When gaseous B(CF3)3 (name: tris(trifluoromethyl)borane) is calculated with binary-encounter-Bethe (BEB) theory on G0W0 levels//ωB97X-D3(BJ) (remark: not checked against measurements), the σ_ion (total, electron impact, 15 eV) is 0.0757 Å², the σ_ion (total, electron impact, 20 eV) is 1.50 Å², the σ_ion (total, electron impact, 30 eV) is 6.16 Å², the σ_ion (total, electron impact, 50 eV) is 11.9 Å², the σ_ion (total, electron impact, 70 eV) is 14.4 Å² and the σ_ion (total, electron impact, 100 eV) is 15.8 Å².
When the reaction BH3* → BH2* + H* on Ru(0001) precovered with 1.3 hfac per nm² (1.59 nm² cell, hfac: hexafluoroacetylacetonate) is calculated with RPBE//rev-vdW-DF2 (remark: not checked against measurements), the ΔrE for separately adsorbed species is 0.16 eV.
When an O atom (bonded to 1 H at 0.97 Å and 2 Al at 1.79 to 1.85 Å; bonded to the added H; 3.8 Å into the amorphous Al2O3 from the interface) at an O vacancy with added H (charge +3; 4.7 Å into the amorphous Al2O3 from the interface) in a stack of amorphous Al2O3 on amorphous In3GaZn2O8 is calculated with PBEsol ΔSCF on HSE06 geometries (remark: atoms' shifts narrowly missed their lab check; one small model of the interface; includes a wider rearrangement of the stack; atoms move off their sites; the passivant doesn't stay bonded at the defect), the O 1s core-electron binding energy shift (ΔCEBE), zeroed at the interior average of the amorphous Al2O3 film without the defect is 2.27 eV, the ΔE_init(O 1s) relative to the mean binding energy inside defect-free a-Al2O3 is 1.80 eV and the total minus initial-state O 1s BE shift, both measured from the mean line inside the amorphous Al2O3 with the defect absent is 0.47 eV.
We ran rev-vdW-DF2//r²SCAN+rVV10 on the etch step (*Si)GeH2(OH) + HF(g) + H2O(g) → *SiH + GeH2F(OH)(g) + H2O(g) (HF breaking the last Ge-Si back bond, with H2O as the proton's relay) on Si(111) with a single hydrogen atom chemisorbed on each first-layer silicon atom (1.15 nm² supercell) (remark: not checked against measurements; the reference surface relaxed to a lower form) and found that its co-adsorption energy of the two reactant molecules (negative if bound) is -0.94 eV, its ΣE(isolated products) − ΣE(isolated reactants) is -0.17 eV, its ΔE (separated reactants → adsorbed products) is -0.65 eV and its E_des (both gaseous products together) is 0.48 eV.
When migration of the C interstitial in Pd2Si [P-62m, hexagonal] (along the [001] axis of maximum diffusivity) is calculated with r²SCAN + harmonic transition-state theory (remark: not checked against measurements; one saddle of the network is mostly a move of host atoms, with an assumed prefactor; one hop wasn't confirmed by a DFT saddle, so a barrier may be higher), the log10 diffusivity (m²/s, T = 100 °C) is -24.3, the log10 diffusivity (m²/s, T = 400 °C) is -16.3, the log10 diffusivity (m²/s, T = 800 °C) is -12.6, the effective activation energy of diffusivity, −kB d(ln D)/d(1/T), at 400 °C is 1.33 eV and the log₁₀[D₀/(m² s⁻¹)] at 400 °C is -6.4.
We ran LAK on r²SCAN geometries on an O atom (bonded to 1 In, 1 Ga and 2 Zn; 3.38 Å from the defect) at an O vacancy holding one H (charge -1; as H on metal; the missing O was bonded to 2 Ga and 1 Zn; nearest metals Ga at 1.6 Å, Zn at 1.7 Å, Ga at 1.9 Å, Ga at 2.9 Å and Zn at 3.4 Å) in In-Ga-Zn oxide (amorphous, 1:3:2 metal atomic ratio) (remark: such values missed their lab check; a learned potential made the glass; it may ionize in a larger cell; metals trap two of the electrons, and in HSE06 such forms are almost never as stable as charge +1; the sign means little, as η is near 1) and found that its ¹⁷O quadrupolar coupling constant C_Q is -2.68 MHz.
We ran RPBE on substitutional B on the Si site at the Si-terminated CoSi2(111)/Ti(0001) coincidence interface (A = 0.86 nm² per solute, coincidence lattice of 7:12 surface meshes, azimuthal rotation 10.9°, Ti strained by -2.2% and -2.2%) (remark: the same calculation in r2SCAN missed its lab check; an idealized interface, with no sites tried inside the Ti; the partner has distorted; the fracture surfaces are metastable; may depend strongly on the coverage; the interface was relaxed in a higher electronic state; the conductor would break within itself first) and found that its change in Griffith work of interfacial separation per solute atom (Rice-Wang, negative if embrittling), solute on the CoSi2 fracture surface is 0.56 eV.
We ran LAK on r²SCAN geometries on an O atom (bonded to 4 In; 2.97 Å from the defect) at an O vacancy holding two H (charge 0; as two H on metals; the missing O was bonded to 3 In; nearest metals In at 1.8 Å, In at 2.2 Å, In at 2.3 Å, In at 3.1 Å and In at 3.3 Å) in amorphous In-Zn-O with In:Zn = 5:1 (remark: such values missed their lab check; a learned potential made the glass; includes a lasting rearrangement of the glass) and found that its ¹⁷O quadrupolar coupling constant C_Q is -2.84 MHz.
We ran HISS on interstitial O near the interface of Al2O3 on Ge(001) (1.5 Å into the Ge from interface 2, the lower (001) face of Ge against Al2O3, bonded to 2 Ge at charge 0, bonded to 1 Al + 2 Ge at charge -2) (remark: one site in one model; shallow levels aren't counted) and found that its q for all EF within the Ge band gap is 0.00 e.
When C on O's site in hexagonal La2O3 [P-3m1] (net spin 2 μB at charge 0 and 1 μB at charge -1) is calculated with DD-r²SCAN (remark: such values missed their lab check), the relaxation energy in charge state 0, from the equilibrium geometry of charge state -1 is 0.75 eV, the Huang–Rhys factor on the q = 0 potential energy surface, starting from the q = -1 structure is 23, the energy of the effective phonon mode at charge 0, 1D configuration coordinate for the 0/-1 transition is 25 meV, the relaxation energy in charge state -1, from the equilibrium geometry of charge state 0 is 0.76 eV, the Huang–Rhys factor on the q = -1 potential energy surface, starting from the q = 0 structure is 23 and the energy of the effective phonon mode at charge -1, 1D configuration coordinate for the 0/-1 transition is 25 meV.
We ran PBEsol on HSE06 geometries on Cl on O's site next to Zn on Al's site in alpha-Al2O3 [R-3c] (charge +1, spin 1/2, about C1 symmetry, nucleus: Al with 5 O at 1.78 to 2.03 Å and 1 Cl at 2.25 Å, 2.03 Å from the atom with the most spin) (remark: the isotropic part lacks core polarization) and found that its ²⁷Al isotropic hyperfine coupling constant is -9.29 MHz and its b(²⁷Al) = (A∥ − A_iso)/2 is 0.55 MHz.
When an O atom (bonded to 3 In and 1 Zn; 3.40 Å from the defect) at interstitial H (charge -1; as a hydroxyl; nearest metals In at 2.6 Å, Zn at 2.6 Å, Zn at 2.6 Å, In at 2.7 Å and In at 2.8 Å) in In-Ga-Zn oxide (amorphous, 2:1:2 metal atomic ratio) is calculated with r2SCAN (remark: such values missed their lab check; a learned potential made the glass; it may ionize in a larger cell; metals trap two of the electrons, and in HSE06 such forms are almost never as stable as charge +1), the ¹⁷O quadrupolar coupling constant C_Q is -3.54 MHz and the quadrupolar asymmetry is 0.64.
We ran r²SCAN molecular dynamics on the recoil ejection of SiCl(OH) from the surface of α-quartz SiO2(0001) with 9.7 geminal silanols per nm², then modified (OH replaced by Cl: 0.7 per nm²) (kick along the outward normal to the group SiCl(OH) as a whole, which has 2 Si-O bonds to the surface and whose Si lies 1.60 Å below the highest atom, 1.44 nm² cell at 0 K, one trajectory after a recoil of 21.83 eV, the departing fragment being the kicked atoms with any ligands that hung on them, less any that have broken away) and found that its kinetic energy associated with the fragment's normal velocity at 91.42 fs is 1.91 eV.
We ran ωB97X-D3(BJ) on the gas-phase ligand-exchange TS for Rh(CH2CHCH2)3 + GeH4 → RhH(CH2CHCH2)2 + GeH3CH2CHCH2 (reaction path with 2S+1 = 1) and found that its imaginary-mode wavenumber (magnitude) is 137 cm-1, its Rh–Ge bond length (additional bond between the reactants) is 2.65 Å, its Mayer bond order (MBO) of the additional Rh–Ge bond linking the reactants is 0.40 and its sum of Hirshfeld charges on the atoms of the first reactant is 0.06 e.
When a C atom (in C8H19N2Ta; bonded to 2 H, N and C; C-N 1.46 Å, C-C 1.52 Å) of the adsorbed product of the step O-H* + O-Ta(NtBu)(NEt2)2* → (O)2Ta(NtBu)(NEt2)* + HNEt2 (earlier: Ta(NtBu)(NEt2)3 binds at O-H and loses NEt2 as HNEt2) on amorphous Ta2O5 with 4.7 OH per nm² (coverage 0.79 per nm²) is calculated with r²SCAN+rVV10 (remark: one small patch, and a learned potential made the glass; the surface is metastable, as it has a lower form; the product may have lower forms), the d_min(C–H) is 1.09 Å, the largest bond length d(C–H) is 1.10 Å and the vertical position with respect to the top non-H surface atom prior to adsorption is 1.1 Å.
We ran r²SCAN+rVV10 on an adsorbed copper cluster of 4 atoms on clean monoclinic WO3(001) (most stable cluster geometry obtained, surface reaction not included) (remark: this method missed its lab check; the flat form isn't level) and found that its energy gain per atom on clustering of isolated adatoms (positive if clustering is favorable) is -0.34 eV, its single-atom removal energy, referenced to an isolated adatom on the surface is -0.29 eV, its ΔE per atom relative to bulk metal is 0.98 eV, its cluster binding energy per atom with respect to atoms in vacuum (> 0 if bound) is 3.16 eV and its fragmentation energy into adsorbed clusters of 2 and 2 atoms is 0.17 eV.
We ran r²SCAN+rVV10 on SiHMe3 adsorbed on bare β-Si3N4(0001) (coverage 0.67 per nm², reacted: split into SiC2H7 (on N and Si) and CH3 (on Si), 1 Si-C bond opened) (remark: not checked against measurements; the surface is metastable, as it has a lower form; other products may be lower) and found that its adsorption energy with surface reaction, referenced to the gas-phase molecule (exothermic negative) is -4.33 eV.
When a polar o-phase (Pca21) Hf0.5Zr0.5O2 (111) film with 6 layers of metal ions and vacuum on both sides (polar axis ∥ c, Hf–Zr alternating planes, 1×2 cell, 2(OH⁻ on +P face + H⁺ on −P face), 2 La on Hf and 1 V_O per 91 Å² cell, dopants away from both surfaces in the middle layers) is calculated with r²SCAN+rVV10 (remark: not checked against measurements), the energy of solution of lanthanum from hexagonal La2O3, forming monoclinic HfO2 is 0.807 eV per La.
We ran r2SCAN on a Ga atom (bonded to 4 O; 3.60 Å from the defect) at an O vacancy (charge +2; the missing O was bonded to 1 Ga and 2 Zn; nearest metals Zn at 2.1 Å, Ga at 2.1 Å, Zn at 2.9 Å, In at 2.9 Å and Ga at 3.1 Å) in InGaZnO4 (amorphous, quench rate = 3 K/ps) (remark: not checked against measurements; a learned potential made the glass; includes a lasting rearrangement of the glass; without the cell's charged background, about 0.2 eV higher per unit of positive charge; with the core hole its sign may differ) and found that its initial-state Ga 1s core-level shift (CLS) from the mean Ga binding energy in the defect-free film is -0.01 eV and its initial-state contribution to the Ga 1s binding energy shift, referenced to the same atom with no defect present is -0.04 eV.
When In_C in Si2CN4 [Aea2, orthorhombic] is calculated with DD-RSH-CAM, the nearest-neighbour In–N distance, charge state -3 is 1.97 Å, the In dopant offset from the lattice site at q = -3 is 1.16 Å, the nearest-neighbour In–N distance, charge state -5 is 2.01 Å and the In dopant offset from the lattice site at q = -5 is 1.37 Å.
We ran HSE06 on r²SCAN geometries on a Ga atom (bonded to 4 O; 3.59 Å from the defect) (the lower in coupling of 2 such) at an O vacancy holding two H (charge 0; as two H on metals; the missing O was bonded to 1 In, 1 Ga and 2 Zn; nearest metals In at 2.1 Å, Zn at 2.1 Å, Zn at 2.1 Å, Ga at 2.5 Å and Zn at 3.4 Å) in In-Ga-Zn oxide (amorphous, 1:1:2 metal atomic ratio) (remark: such values missed their lab check; a learned potential made the glass) and found that its ⁷¹Ga quadrupole coupling C_Q (eQV_zz/h) is -11.6 MHz.
When bulk AlP (F-43m) in which 1.56% of the phosphorus sites are occupied by selenium (impurity density 3.8×10²⁰ cm⁻³) (regularly spaced neutral dopants, constrained to the pristine r2SCAN cell, no SO coupling) is calculated with HSE06 on r²SCAN geometries (remark: not checked against measurements), the rms electron–impurity matrix element times supercell volume at momentum transfer 1.15 Å⁻¹, 0.00 eV from the band edge is 98 eV Å³.
We ran r2SCAN on P occupying Si sites at the (211) twin boundary of C11b MoSi2 (one solute per 0.85 nm² of boundary area) (remark: not checked against measurements) and found that its ΔE_seg for the lowest-energy segregation site, bulk MoSi2 substitutional reference (negative = attractive) is -0.35 eV.
We ran HISS on Pd_Ga in CuAu-I ordered GaInAs2 (total magnetization (μB): 0 for q = +1, 1 for q = 0) (remark: such values missed their lab check) and found that its full width at half maximum of the emission band at 0 K for electron capture at charge +1 is 0.09 eV.